Simulation summary

| Crystal | Symmetry | Method | max. atomic spin moment m_s [μ_B] | experiment |
|---|---|---|---|---|
| Mn2VCr3O8 | C2/m | PBE+U | 4.570 | - |
| tetragonal Sr3NiVO7 | I4mm | r2SCAN | 0.970 | - |
| tetragonal K2MnF4 | I4/mmm | PBEsol | 4.377 | ordered moment 4.54 μB (K2NiF4 type, single crystal, for Mn, 4.2 K, neutron scattering) |
| monoclinic MnV2O6 | C2/m | LDA | 4.029 | - |